Calculated properties

Task: estimate the r²SCAN result for In substituting for Hg in AgHg2AlTe4 (space group I-42m) (25% In).
Answer: lattice constant a 6.523 Å, lattice constant c 12.70 Å, mean distance from the doped site to its 4 nearest neighbours 2.899 Å and change in volume per atom 2.231 %

Q: What does HSE give for V2Pt intermetallic (space group I4/mmm, No. 139)?
A: The calculated band gap is 0.0 eV.